Calculated properties

wurtzite AlN with Lu on 8.33% of the cation sites, (0001) film at +2% biaxial strain, one quasi-random Al44Lu4N48 cell, uniform polarization reversal through the layered hexagonal structure by LDA (remark: the same calculation in r2SCAN+rVV10 missed its lab check; real films switch at far lower fields) -> intrinsic coercive field from the path's steepest slope (forward) 24.1 MV/cm, intrinsic coercive field from the path's steepest slope (backward) 24.1 MV/cm